Computed values

HfTi2NiPd3As4 in Pm, monoclinic
functional: r²SCAN
resistivity times mean free path along worst axis: 233 ×10⁻¹⁶ Ω m²